Simulation summary

According to rev-vdW-DF2, Mo(HCl)(NH)Cl3 adsorbed on Mo/N-terminated β-Mo2N(001) has an intra-adsorbate N–H bond length of 1.03 Å.